Simulation summary

With BEEF-vdW, we obtain for monoclinic Ca₈CuNi₃ in Pm, no. 6 (remark: doubtful: it includes the strain energy of another functional's geometry) a formation energy referenced to the Pnma phases of Ca₂Ni and Ca₂Cu of -1.189 meV atom⁻¹.
With DFT (LDA), we obtain for WC-type NbN a DOS near E_F (about ±0.4 eV) of 0.164 states/eV per atom.
Calculations on the (100) surface of FeB in Cmcm (7.1 Å film) with DFT-HSE06 yield a computed band gap of 0.00 eV. When bulk FeB (Pnma) is measured, the band gap is 0 eV (a metal, no gap).
Calculations on Y3PdCu2 in P4/mmm with r2SCAN+rVV10 yield a formation enthalpy of -0.45 eV per atom.
Calculations on the (110) surface of Pd2NiTe2 in Ibam (10.9 Å film) with DFT-r2SCAN yield a ⟨d_NN⟩ of 2.567 Å, an extent of the slab's atomic coordinates along the surface normal of 10.14 Å and a minimum interatomic distance of 2.484 Å.
Calculations on TiCu2Ge in P4/mmm with MS1 yield a DOS near E_F (about ±0.4 eV) of 0.548 states/eV per atom.
With DFT-HSE06, we obtain for S at the F position (site 3 of 4) in monoclinic SrY₂F₈ in C2, no. 5 (1 in 24) a cell length a of 13.67 Å, a unit-cell parameter b of 4.292 Å, a c of 5.754 Å, a ⟨d_NN⟩ (dopant site, 2-fold coordination) of 2.640 Å and a relative change in mean atomic volume of 5.759 %.
With HSEsol, we obtain for cubic La₆In₂C in Fm3̄m, no. 225 a DOS near E_F (about ±0.4 eV) of 0.768 states/eV per atom.
Calculations on neutral antisite Ta on the Sb sublattice in tetragonal Ti₂TaSb in P4₂/mmc, no. 131 (32-atom cell, from the pure elements) with rev-vdW-DF2 (remark: doubtful: it includes the strain energy of another functional's geometry) yield a defect formation enthalpy ΔH_f of 0.27 eV.
Calculations on monoclinic Cd₂HgSSeTe in C2, no. 5 with PBE0 yield a computed band gap of 1.52 eV.
Calculations on Hf2CuAgGe4 in P-4m2 with DFT-PBEsol yield a computed band gap of 0.00 eV.
Calculations on hexagonal YNi₂Zn₃ in P6/mmm, no. 191 with DFT-r2SCAN yield a DOS near E_F (about ±0.4 eV) of 0.568 states/eV per atom.
With DFT-PBEsol, we obtain for a neutral Ge vacancy (site 3 of 6) in monoclinic Sn₃Ge₇Si₂ in C2, no. 5 (36-atom cell) a DOS near E_F (about ±0.4 eV) of 0.221 states/eV per atom.
Calculations on the (110) monoclinic Sc₄TiO₄Se₄ surface in C2/m, no. 12 (10.1 Å film) with MACE-MPA-0 (machine-learned potential) yield a specific surface energy of 0.63 J m⁻².
Calculations on a (111) film of La6CSb2 (about 12 Å thick (on the ordered crystal's own axes), with Y for the outermost La) with DFT-PBEsol yield a DOS near E_F (about ±0.2 eV) of 1.140 states/eV per atom.
Calculations on orthorhombic HfTi₂N in Cmmm, no. 65 with DFT-r2SCAN yield a cell length a of 4.600 Å, a unit-cell parameter b of 8.458 Å, a c of 3.047 Å, a density of 8.075 g/cc, a ⟨d_NN⟩ of 2.110 Å and a minimum interatomic distance of 2.047 Å.